crystal & symmetry & theory & remark & result \\
\hline
barium triselenide & No. 7 & r²SCAN+rVV10 & - & nearest neighbours (Se–Se) 2.37 Å; nearest neighbours (Ba–Se) 3.24 Å \\
La3IrPd & C2/m & r2SCAN & - & absorption of a small sphere in water (400 to 700 nm) 18 μm²/μm³; absorption of a small sphere in water (700 to 1350 nm) 7.0 μm²/μm³ \\
NiRhPt$_{14}$ & No. 38 & r2SCAN & - & states at Fermi level with spin-orbit coupling 1.45 per eV per atom; cohesive energy with spin-orbit coupling 5.11 eV/atom \\
WMoCr & No. 38 & r2SCAN & - & states at Fermi level with spin-orbit coupling 0.44 per eV per atom \\
Tl$_{2}$Cr$_{3}$O$_{12}$ & No. 60 & r2SCAN & - & energy above hull 15 meV/atom; cohesive energy 4.32 eV/atom; density 5.06 g/cm³; formation energy with spin-orbit coupling -1.440 eV/atom \\
CaIrGaAl & No. 36 & r2SCAN & - & volume 19.7 Å³/atom \\
MgMnHfSe$_{4}$ & No. 74 & r2SCAN & - & net magnetic moment 0.00 μB/atom \\
SrPdS$_{2}$ & No. 63 & r2SCAN & elastically unstable & elastic constant (C44) 19.9 GPa; elastic constant (C55) -8.8 GPa; elastic constant (C66) 27.7 GPa \\